Relaxed structures from a DFT study of atomic H adsorbed on Rh(111) precovered with 2.5 (MeCp) per nm²

They can include metastable forms and reference structures, such as a clean host or a free molecule. Learned potentials proposed many of the starting structures, and made any amorphous part.

A slab (C24H29Rh100), relaxed in rev-vdW-DF2 with the first 50 atoms held:
153
Lattice="13.4753 0 0 -6.7377 11.67 0 0 0 25" pbc="T T F"
Rh 0 1.556 6
Rh 2.695 1.556 6
Rh 5.39 1.556 6
Rh 8.085 1.556 6
Rh 10.78 1.556 6
Rh -1.347 3.89 6
Rh 1.348 3.89 6
Rh 4.043 3.89 6
Rh 6.738 3.89 6
Rh 9.433 3.89 6
Rh -2.695 6.224 6
Rh 0 6.224 6
Rh 2.695 6.224 6
Rh 5.39 6.224 6
Rh 8.085 6.224 6
Rh -4.043 8.558 6
Rh -1.347 8.558 6
Rh 1.348 8.558 6
Rh 4.043 8.558 6
Rh 6.738 8.558 6
Rh -5.39 10.892 6
Rh -2.695 10.892 6
Rh 0 10.892 6
Rh 2.695 10.892 6
Rh 5.39 10.892 6
Rh 1.348 0.778 8.2
Rh 4.043 0.778 8.2
Rh 6.738 0.778 8.2
Rh 9.433 0.778 8.2
Rh 12.128 0.778 8.2
Rh 0 3.112 8.2
Rh 2.695 3.112 8.2
Rh 5.39 3.112 8.2
Rh 8.085 3.112 8.2
Rh 10.78 3.112 8.2
Rh -1.347 5.446 8.2
Rh 1.348 5.446 8.2
Rh 4.043 5.446 8.2
Rh 6.738 5.446 8.2
Rh 9.433 5.446 8.2
Rh -2.695 7.78 8.2
Rh 0 7.78 8.2
Rh 2.695 7.78 8.2
Rh 5.39 7.78 8.2
Rh 8.085 7.78 8.2
Rh -4.043 10.114 8.2
Rh -1.347 10.114 8.2
Rh 1.348 10.114 8.2
Rh 4.043 10.114 8.2
Rh 6.738 10.114 8.2
Rh 1.347 7.002 10.344
Rh 0.002 0.002 10.395
Rh 8.083 0.01 10.384
Rh -1.332 2.317 10.372
Rh 1.346 2.332 10.373
Rh 4.037 2.326 10.356
Rh 6.741 2.333 10.372
Rh 9.429 2.336 10.377
Rh 0.012 4.656 10.37
Rh 2.685 4.664 10.369
Rh 5.398 4.665 10.379
Rh 8.082 4.666 10.374
Rh 10.776 4.666 10.37
Rh -1.35 7.012 10.373
Rh 4.044 7.017 10.372
Rh 6.738 7.023 10.37
Rh 9.426 7.01 10.358
Rh -2.695 9.335 10.373
Rh -0.016 9.333 10.372
Rh 2.706 9.331 10.369
Rh 5.392 9.337 10.375
Rh 8.082 9.338 10.388
Rh -4.044 11.665 10.387
Rh -1.369 11.664 10.371
Rh 4.051 11.667 10.356
Rh 10.788 1.547 12.508
Rh 5.368 1.552 12.507
Rh -1.376 3.896 12.496
Rh 4.045 3.914 12.496
Rh -2.698 6.197 12.501
Rh -0.021 6.214 12.53
Rh 2.7 6.219 12.531
Rh 5.383 6.208 12.497
Rh 8.088 6.237 12.509
Rh 1.345 8.572 12.527
Rh -5.395 10.892 12.49
Rh 0.013 10.894 12.494
Rh 2.671 10.893 12.503
Rh 2.707 1.57 12.576
Rh 9.435 3.904 12.617
Rh -4.04 8.531 12.587
Rh 5.363 10.9 12.591
Rh 8.093 1.535 12.699
Rh -0.01 1.57 12.725
Rh 1.347 3.911 12.726
Rh 6.711 3.898 12.697
Rh -1.337 8.546 12.731
Rh 4.021 8.549 12.736
Rh 6.729 8.548 12.711
Rh -2.688 10.891 12.71
H 1.339 7.003 13.489
C 2.279 1.843 14.619
C -3.562 8.77 14.627
C 5.335 10.37 14.63
C 0.905 1.293 14.69
C 7.376 1.82 14.713
C 8.769 2.177 14.682
C -0.035 2.379 14.75
C 6.589 3.073 14.708
C 2.121 3.308 14.696
C 8.911 3.656 14.665
C 7.516 4.173 14.681
C 6.092 8.119 14.739
C -2.196 8.215 14.712
C 4.168 9.468 14.715
C 6.524 9.488 14.684
C -3.397 10.239 14.681
C -1.996 10.555 14.737
C 0.727 3.654 14.795
C 4.609 8.099 14.795
C -1.233 9.283 14.792
H 0.696 0.303 15.093
H 6.995 0.892 15.142
H 9.567 1.536 15.066
H 5.579 3.128 15.118
H 2.919 3.961 15.059
H 7.292 5.162 15.088
H -0.706 5.252 15.13
H -1.999 7.211 15.095
H 3.201 9.806 15.095
H 7.482 9.826 15.073
H -4.171 10.898 15.072
H 3.094 1.367 15.177
H -1.031 2.296 15.19
H 4.174 6.019 15.207
H 6.682 7.312 15.179
H -4.37 8.284 15.187
H 0.797 9.929 15.195
H 5.321 11.313 15.189
H -1.6 11.472 15.179
H 9.957 5.39 15.427
H 10.916 3.894 15.453
H 2.804 7.125 15.478
H 0.505 8.196 15.477
C 9.908 4.303 15.599
C 0.223 4.846 15.562
H 0.971 5.649 15.569
C 3.895 7.023 15.565
C 0.058 9.196 15.559
H 0.015 4.554 16.609
H 4.167 7.095 16.636
H -0.135 9.404 16.629
H 9.614 4.133 16.654

A slab (C24H29Rh100), relaxed in rev-vdW-DF2 with the first 50 atoms held:
153
Lattice="13.4753 0 0 -6.7377 11.67 0 0 0 25" pbc="T T F"
Rh 0 1.556 6
Rh 2.695 1.556 6
Rh 5.39 1.556 6
Rh 8.085 1.556 6
Rh 10.78 1.556 6
Rh -1.347 3.89 6
Rh 1.348 3.89 6
Rh 4.043 3.89 6
Rh 6.738 3.89 6
Rh 9.433 3.89 6
Rh -2.695 6.224 6
Rh 0 6.224 6
Rh 2.695 6.224 6
Rh 5.39 6.224 6
Rh 8.085 6.224 6
Rh -4.043 8.558 6
Rh -1.347 8.558 6
Rh 1.348 8.558 6
Rh 4.043 8.558 6
Rh 6.738 8.558 6
Rh -5.39 10.892 6
Rh -2.695 10.892 6
Rh 0 10.892 6
Rh 2.695 10.892 6
Rh 5.39 10.892 6
Rh 1.348 0.778 8.2
Rh 4.043 0.778 8.2
Rh 6.738 0.778 8.2
Rh 9.433 0.778 8.2
Rh 12.128 0.778 8.2
Rh 0 3.112 8.2
Rh 2.695 3.112 8.2
Rh 5.39 3.112 8.2
Rh 8.085 3.112 8.2
Rh 10.78 3.112 8.2
Rh -1.347 5.446 8.2
Rh 1.348 5.446 8.2
Rh 4.043 5.446 8.2
Rh 6.738 5.446 8.2
Rh 9.433 5.446 8.2
Rh -2.695 7.78 8.2
Rh 0 7.78 8.2
Rh 2.695 7.78 8.2
Rh 5.39 7.78 8.2
Rh 8.085 7.78 8.2
Rh -4.043 10.114 8.2
Rh -1.347 10.114 8.2
Rh 1.348 10.114 8.2
Rh 4.043 10.114 8.2
Rh 6.738 10.114 8.2
Rh 8.082 9.336 10.335
Rh 5.393 0.001 10.374
Rh 8.081 0.002 10.39
Rh 1.345 2.346 10.388
Rh 4.052 2.329 10.355
Rh 6.74 2.337 10.398
Rh 9.432 2.328 10.387
Rh 12.107 2.328 10.371
Rh 0.003 4.669 10.372
Rh 2.687 4.663 10.383
Rh 5.407 4.652 10.369
Rh 8.084 4.666 10.375
Rh 10.777 4.66 10.357
Rh -1.34 7 10.377
Rh 1.347 6.999 10.37
Rh 4.041 6.997 10.377
Rh 6.75 6.989 10.379
Rh 9.424 6.997 10.369
Rh -2.694 9.349 10.37
Rh 2.691 9.343 10.358
Rh 5.388 9.345 10.379
Rh 0.002 9.355 10.367
Rh -4.034 11.664 10.368
Rh 4.042 11.668 10.373
Rh 6.722 11.668 10.373
Rh 0.016 1.561 12.498
Rh 2.67 1.555 12.499
Rh 8.08 1.555 12.491
Rh -1.364 3.886 12.508
Rh 4.052 3.874 12.502
Rh 5.363 6.199 12.517
Rh -2.692 6.251 12.495
Rh -1.36 8.544 12.495
Rh 4.012 8.542 12.522
Rh -4.064 8.568 12.505
Rh 1.351 8.571 12.505
Rh 6.773 8.582 12.527
Rh -5.394 10.874 12.503
Rh 5.363 1.556 12.6
Rh 9.448 3.903 12.571
Rh 2.687 6.216 12.605
Rh 2.702 10.868 12.585
Rh 10.789 1.555 12.71
Rh 1.347 3.87 12.745
Rh 6.738 3.901 12.733
Rh -0.026 6.243 12.686
Rh 8.099 6.256 12.741
Rh -2.733 10.876 12.731
Rh -0.011 10.877 12.707
Rh 5.416 10.89 12.733
H 5.37 7.777 13.452
C 5.339 0.994 14.635
C 9.041 4.168 14.617
C 2.152 5.941 14.639
C 3.186 11.095 14.628
C 4.164 0.1 14.712
C 6.519 0.101 14.686
C 10.075 0.895 14.681
C 11.474 1.222 14.739
C 7.664 3.624 14.695
C 0.525 4.221 14.738
C -0.187 5.515 14.709
C 8.894 5.635 14.693
C 0.807 6.554 14.676
C -0.663 10.405 14.73
C 4.556 10.551 14.716
C 1.94 4.475 14.763
C 6.735 4.718 14.767
C 7.501 5.986 14.814
C -2.146 10.397 14.78
C 5.51 11.626 14.791
H 3.921 3.638 15.005
H 0.644 7.569 15.042
H 3.199 0.437 15.098
H 7.477 0.429 15.087
H 9.295 1.548 15.069
H 7.452 2.634 15.096
H -1.193 5.634 15.116
H 9.698 6.278 15.061
H 4.756 9.548 15.097
H 0.783 0.653 15.189
H 5.339 1.925 15.211
H 11.861 2.142 15.184
H 0.083 3.324 15.176
H 9.858 3.687 15.168
H 5.742 4.654 15.216
H 2.974 6.409 15.198
H -2.563 8.316 15.201
H -0.081 9.59 15.165
H 2.38 10.6 15.183
H 7.524 8.081 15.373
H -3.969 9.396 15.371
H 7.296 10.568 15.391
H 2.598 2.556 15.496
C 2.926 3.604 15.484
H 5.929 7.303 15.502
C -2.883 9.319 15.527
C -6.66 11.547 15.534
C 7.008 7.146 15.637
H 3.04 3.952 16.529
H 13.378 0.026 16.616
H -2.679 9.411 16.611
H 7.193 6.938 16.708

A slab (C24H29Rh100), relaxed in rev-vdW-DF2 with the first 50 atoms held:
153
Lattice="13.4753 0 0 -6.7377 11.67 0 0 0 25" pbc="T T F"
Rh 0 1.556 6
Rh 2.695 1.556 6
Rh 5.39 1.556 6
Rh 8.085 1.556 6
Rh 10.78 1.556 6
Rh -1.347 3.89 6
Rh 1.348 3.89 6
Rh 4.043 3.89 6
Rh 6.738 3.89 6
Rh 9.433 3.89 6
Rh -2.695 6.224 6
Rh 0 6.224 6
Rh 2.695 6.224 6
Rh 5.39 6.224 6
Rh 8.085 6.224 6
Rh -4.043 8.558 6
Rh -1.347 8.558 6
Rh 1.348 8.558 6
Rh 4.043 8.558 6
Rh 6.738 8.558 6
Rh -5.39 10.892 6
Rh -2.695 10.892 6
Rh 0 10.892 6
Rh 2.695 10.892 6
Rh 5.39 10.892 6
Rh 1.348 0.778 8.2
Rh 4.043 0.778 8.2
Rh 6.738 0.778 8.2
Rh 9.433 0.778 8.2
Rh 12.128 0.778 8.2
Rh 0 3.112 8.2
Rh 2.695 3.112 8.2
Rh 5.39 3.112 8.2
Rh 8.085 3.112 8.2
Rh 10.78 3.112 8.2
Rh -1.347 5.446 8.2
Rh 1.348 5.446 8.2
Rh 4.043 5.446 8.2
Rh 6.738 5.446 8.2
Rh 9.433 5.446 8.2
Rh -2.695 7.78 8.2
Rh 0 7.78 8.2
Rh 2.695 7.78 8.2
Rh 5.39 7.78 8.2
Rh 8.085 7.78 8.2
Rh -4.043 10.114 8.2
Rh -1.347 10.114 8.2
Rh 1.348 10.114 8.2
Rh 4.043 10.114 8.2
Rh 6.738 10.114 8.2
Rh 1.347 7.002 10.343
Rh 0.002 0.002 10.396
Rh 8.082 0.011 10.387
Rh -1.332 2.318 10.37
Rh 1.347 2.332 10.374
Rh 4.039 2.325 10.359
Rh 6.739 2.335 10.372
Rh 9.424 2.33 10.382
Rh 0.011 4.656 10.37
Rh 2.684 4.663 10.369
Rh 5.398 4.666 10.376
Rh 8.086 4.665 10.371
Rh 10.778 4.665 10.369
Rh -1.35 7.013 10.373
Rh 4.043 7.016 10.37
Rh 6.739 7.021 10.368
Rh 9.427 7.009 10.358
Rh -2.695 9.335 10.373
Rh -0.016 9.334 10.373
Rh 2.705 9.329 10.369
Rh 5.392 9.336 10.374
Rh 8.082 9.338 10.387
Rh -4.044 11.665 10.388
Rh -1.369 11.664 10.372
Rh 4.051 11.664 10.355
Rh 10.787 1.544 12.501
Rh 5.371 1.552 12.509
Rh -1.376 3.897 12.497
Rh 4.044 3.915 12.494
Rh -2.697 6.194 12.503
Rh -0.02 6.216 12.528
Rh 2.699 6.219 12.529
Rh 5.38 6.21 12.493
Rh 8.093 6.237 12.506
Rh 1.346 8.573 12.528
Rh -5.394 10.892 12.49
Rh 0.013 10.897 12.498
Rh 2.671 10.894 12.501
Rh 2.708 1.573 12.581
Rh 9.439 3.89 12.611
Rh -4.039 8.53 12.582
Rh 5.364 10.895 12.597
Rh 8.083 1.54 12.742
Rh -0.008 1.567 12.723
Rh 1.344 3.912 12.728
Rh 6.715 3.91 12.683
Rh -1.337 8.546 12.731
Rh 4.021 8.549 12.735
Rh 6.733 8.545 12.704
Rh -2.689 10.891 12.711
H 1.339 7.006 13.489
C 2.272 1.86 14.623
C 8.89 3.604 14.641
C -3.569 8.76 14.623
C 5.347 10.341 14.633
C 0.904 1.296 14.691
C 7.254 1.891 14.734
C -0.045 2.374 14.747
C 6.548 3.188 14.706
C 2.101 3.325 14.701
C 7.547 4.223 14.674
C 6.105 8.089 14.73
C -2.202 8.206 14.71
C 4.181 9.436 14.718
C 6.535 9.46 14.68
C -3.407 10.229 14.68
C -2.007 10.547 14.738
C 8.671 2.138 14.76
C 0.701 3.654 14.792
C 4.623 8.068 14.789
C -1.242 9.276 14.793
H 10.643 1.284 15.006
H 7.387 5.239 15.04
H 0.703 0.304 15.093
H 5.542 3.312 15.111
H 2.891 3.985 15.07
H -2.009 7.199 15.088
H 3.214 9.764 15.107
H 7.492 9.797 15.073
H -4.182 10.888 15.069
H 6.808 0.995 15.17
H 3.09 1.39 15.183
H -1.038 2.298 15.194
H 9.708 4.066 15.21
H -0.851 5.106 15.2
H 4.192 5.985 15.196
H 6.697 7.282 15.167
H -4.377 8.269 15.18
H 0.785 9.93 15.189
H 5.341 11.272 15.209
H -1.615 11.463 15.186
H 9.309 0.214 15.495
C 9.647 1.26 15.484
H 0.805 5.702 15.481
H 2.82 7.087 15.47
H 0.501 8.198 15.483
C 0.152 4.823 15.563
C 3.91 6.989 15.557
C 0.05 9.196 15.56
H 9.763 1.606 16.529
H 0.066 4.55 16.632
H 4.184 7.059 16.627
H -0.143 9.411 16.629

A slab (C24H29Rh100), relaxed in rev-vdW-DF2 with the first 50 atoms held:
153
Lattice="13.4753 0 0 -6.7377 11.67 0 0 0 25" pbc="T T F"
Rh 0 1.556 6
Rh 2.695 1.556 6
Rh 5.39 1.556 6
Rh 8.085 1.556 6
Rh 10.78 1.556 6
Rh -1.347 3.89 6
Rh 1.348 3.89 6
Rh 4.043 3.89 6
Rh 6.738 3.89 6
Rh 9.433 3.89 6
Rh -2.695 6.224 6
Rh 0 6.224 6
Rh 2.695 6.224 6
Rh 5.39 6.224 6
Rh 8.085 6.224 6
Rh -4.043 8.558 6
Rh -1.347 8.558 6
Rh 1.348 8.558 6
Rh 4.043 8.558 6
Rh 6.738 8.558 6
Rh -5.39 10.892 6
Rh -2.695 10.892 6
Rh 0 10.892 6
Rh 2.695 10.892 6
Rh 5.39 10.892 6
Rh 1.348 0.778 8.2
Rh 4.043 0.778 8.2
Rh 6.738 0.778 8.2
Rh 9.433 0.778 8.2
Rh 12.128 0.778 8.2
Rh 0 3.112 8.2
Rh 2.695 3.112 8.2
Rh 5.39 3.112 8.2
Rh 8.085 3.112 8.2
Rh 10.78 3.112 8.2
Rh -1.347 5.446 8.2
Rh 1.348 5.446 8.2
Rh 4.043 5.446 8.2
Rh 6.738 5.446 8.2
Rh 9.433 5.446 8.2
Rh -2.695 7.78 8.2
Rh 0 7.78 8.2
Rh 2.695 7.78 8.2
Rh 5.39 7.78 8.2
Rh 8.085 7.78 8.2
Rh -4.043 10.114 8.2
Rh -1.347 10.114 8.2
Rh 1.348 10.114 8.2
Rh 4.043 10.114 8.2
Rh 6.738 10.114 8.2
Rh 5.39 4.666 10.337
Rh 0.003 0.016 10.369
Rh 10.774 0.015 10.377
Rh -1.345 2.339 10.377
Rh 1.339 2.329 10.386
Rh 4.057 2.322 10.369
Rh 6.733 2.331 10.371
Rh 9.441 2.333 10.378
Rh -2.685 4.684 10.392
Rh -0.012 4.672 10.379
Rh 2.684 4.675 10.376
Rh 8.098 4.686 10.38
Rh -4.036 7.002 10.376
Rh -1.353 6.997 10.395
Rh 1.341 6.997 10.377
Rh 4.017 6.995 10.37
Rh 6.747 6.992 10.359
Rh -5.378 9.334 10.351
Rh -2.69 9.34 10.393
Rh 0 9.329 10.391
Rh 2.672 9.329 10.376
Rh 5.387 9.335 10.363
Rh -4.021 11.657 10.365
Rh -1.345 11.667 10.373
Rh 1.343 11.662 10.357
Rh 2.688 1.558 12.498
Rh 8.099 1.572 12.505
Rh 1.376 3.866 12.5
Rh 4.061 3.899 12.504
Rh 6.72 3.902 12.508
Rh 9.409 3.88 12.497
Rh 5.384 6.208 12.497
Rh 4.064 8.542 12.514
Rh -1.353 8.558 12.492
Rh 6.717 8.561 12.499
Rh -5.385 10.884 12.496
Rh 2.664 10.91 12.539
Rh 5.415 10.87 12.513
Rh -1.328 3.88 12.597
Rh 0 6.213 12.585
Rh -4.064 8.577 12.571
Rh 0.014 10.908 12.575
Rh 0.018 1.526 12.729
Rh 5.399 1.596 12.723
Rh 10.766 1.558 12.709
Rh -2.72 6.22 12.742
Rh 2.713 6.203 12.732
Rh 8.039 6.221 12.71
Rh 1.35 8.555 12.718
Rh -2.696 10.911 12.725
H 4.053 10.104 13.484
C -1.256 3.302 14.634
C 0.457 6.46 14.627
C -4.133 8.119 14.616
C -0.4 11.208 14.62
C 4.024 0.062 14.747
C 6.173 1.004 14.692
C 11.348 1.099 14.739
C -0.133 2.342 14.719
C 10.988 2.485 14.693
C 1.81 5.87 14.703
C -2.983 7.192 14.703
C 8.138 7.27 14.671
C 0.656 7.924 14.694
C 2.061 8.205 14.749
C -1.769 10.65 14.691
C 12.827 0.997 14.779
C 4.776 1.341 14.785
C 9.999 5.845 14.761
C 8.517 5.883 14.782
C 2.797 6.917 14.789
H 7.175 7.653 15.017
H 6.971 1.656 15.056
H 0.837 2.624 15.136
H 10.036 2.875 15.058
H 1.982 4.861 15.086
H -2.021 7.494 15.115
H -0.107 8.595 15.087
H -1.973 9.66 15.097
H 10.716 0.311 15.152
H 3.233 2.803 15.183
H 7.923 3.837 15.185
H -1.185 4.227 15.214
H 10.535 5.029 15.24
H -0.359 6.005 15.196
H 4.816 7.556 15.227
H -4.126 9.071 15.158
H 2.493 9.115 15.17
H 6.33 10.56 15.226
H 0.422 10.739 15.172
H -3.703 11.654 15.199
H -5.647 11.508 15.342
H 4.892 3.404 15.408
H 4.541 5.803 15.401
C 4.241 2.528 15.535
C 7.726 4.859 15.549
H 6.648 5.045 15.452
C 4.089 6.794 15.548
C 6.745 11.536 15.523
H 4.177 2.293 16.615
H 7.992 4.902 16.622
H 3.9 6.933 16.63
H 6.58 11.666 16.61

A slab (C24H28Rh100), relaxed in rev-vdW-DF2 with the first 50 atoms held:
152
Lattice="13.4753 0 0 -6.7377 11.67 0 0 0 25" pbc="T T F"
Rh 0 1.556 6
Rh 2.695 1.556 6
Rh 5.39 1.556 6
Rh 8.085 1.556 6
Rh 10.78 1.556 6
Rh -1.347 3.89 6
Rh 1.348 3.89 6
Rh 4.043 3.89 6
Rh 6.738 3.89 6
Rh 9.433 3.89 6
Rh -2.695 6.224 6
Rh 0 6.224 6
Rh 2.695 6.224 6
Rh 5.39 6.224 6
Rh 8.085 6.224 6
Rh -4.043 8.558 6
Rh -1.347 8.558 6
Rh 1.348 8.558 6
Rh 4.043 8.558 6
Rh 6.738 8.558 6
Rh -5.39 10.892 6
Rh -2.695 10.892 6
Rh 0 10.892 6
Rh 2.695 10.892 6
Rh 5.39 10.892 6
Rh 1.348 0.778 8.2
Rh 4.043 0.778 8.2
Rh 6.738 0.778 8.2
Rh 9.433 0.778 8.2
Rh 12.128 0.778 8.2
Rh 0 3.112 8.2
Rh 2.695 3.112 8.2
Rh 5.39 3.112 8.2
Rh 8.085 3.112 8.2
Rh 10.78 3.112 8.2
Rh -1.347 5.446 8.2
Rh 1.348 5.446 8.2
Rh 4.043 5.446 8.2
Rh 6.738 5.446 8.2
Rh 9.433 5.446 8.2
Rh -2.695 7.78 8.2
Rh 0 7.78 8.2
Rh 2.695 7.78 8.2
Rh 5.39 7.78 8.2
Rh 8.085 7.78 8.2
Rh -4.043 10.114 8.2
Rh -1.347 10.114 8.2
Rh 1.348 10.114 8.2
Rh 4.043 10.114 8.2
Rh 6.738 10.114 8.2
Rh -5.392 9.336 10.337
Rh 5.393 0.001 10.375
Rh 8.082 0.003 10.39
Rh 10.78 -0.001 10.373
Rh 13.459 -0.001 10.373
Rh 1.344 2.346 10.389
Rh 4.052 2.328 10.356
Rh 6.74 2.336 10.398
Rh 9.432 2.328 10.39
Rh 12.107 2.328 10.372
Rh 0.002 4.669 10.373
Rh 2.686 4.664 10.383
Rh 5.406 4.651 10.37
Rh 8.085 4.665 10.374
Rh 10.776 4.659 10.36
Rh -1.34 7 10.377
Rh 1.348 6.998 10.372
Rh 4.041 6.999 10.37
Rh 6.749 6.989 10.37
Rh 9.424 6.997 10.369
Rh -2.693 9.35 10.37
Rh 2.69 9.343 10.358
Rh 5.387 9.345 10.373
Rh 0.002 9.356 10.368
Rh -4.033 11.664 10.369
Rh 0.015 1.559 12.499
Rh 2.669 1.555 12.501
Rh 8.082 1.556 12.492
Rh -1.367 3.886 12.511
Rh 4.052 3.877 12.502
Rh 5.364 6.232 12.497
Rh -2.693 6.251 12.496
Rh -1.358 8.544 12.495
Rh 4.044 8.527 12.504
Rh -4.065 8.569 12.505
Rh 1.356 8.571 12.508
Rh 6.749 8.567 12.503
Rh -5.392 10.872 12.504
Rh 5.363 1.557 12.599
Rh 9.445 3.909 12.584
Rh 2.704 6.225 12.611
Rh 2.702 10.864 12.585
Rh 10.789 1.552 12.714
Rh 1.346 3.872 12.743
Rh 6.731 3.904 12.725
Rh -0.023 6.244 12.685
Rh 8.085 6.263 12.723
Rh -2.73 10.874 12.732
Rh -0.007 10.878 12.706
Rh 5.415 10.871 12.726
C 5.336 0.995 14.634
C 9.008 4.211 14.625
C 2.157 5.938 14.641
C 3.183 11.088 14.625
C 4.166 0.093 14.713
C 6.522 0.112 14.684
C 10.087 0.887 14.685
C 11.489 1.199 14.739
C 7.638 3.65 14.696
C 0.518 4.227 14.735
C 6.692 4.732 14.746
C -0.186 5.525 14.708
C 8.84 5.678 14.696
C 0.815 6.558 14.674
C -0.649 10.413 14.73
C 4.548 10.529 14.704
C 1.936 4.472 14.761
C 7.44 6.011 14.782
C -2.132 10.393 14.78
C 5.514 11.596 14.783
H 3.908 3.621 15.013
H 0.657 7.574 15.04
H 3.201 0.422 15.102
H 7.479 0.449 15.08
H 9.315 1.547 15.077
H 7.436 2.659 15.101
H -1.192 5.65 15.114
H 9.631 6.335 15.066
H 4.739 9.521 15.082
H 0.783 0.619 15.195
H 5.33 1.927 15.211
H 11.886 2.113 15.185
H 0.071 3.332 15.172
H 9.825 3.742 15.187
H 5.697 4.66 15.19
H 2.975 6.398 15.21
H 5.859 7.421 15.207
H -2.519 8.308 15.204
H -0.06 9.603 15.166
H 2.375 10.599 15.183
H 7.501 8.095 15.359
H -3.944 9.365 15.363
H 7.302 10.531 15.371
H 2.576 2.547 15.492
C 2.911 3.593 15.486
C 6.89 7.196 15.527
C -2.858 9.307 15.526
C 6.818 11.507 15.527
H 3.021 3.936 16.532
H 6.875 6.982 16.613
H -2.662 9.404 16.611
H 6.641 11.639 16.612
